First-principles data

When the Na$_\text{Bi}$ defect in rhombohedral bismuth selenide [R-3m] is calculated with r2SCAN+rVV10, the Bader charge on Na for defect charge state q = -2 is 0.84 e.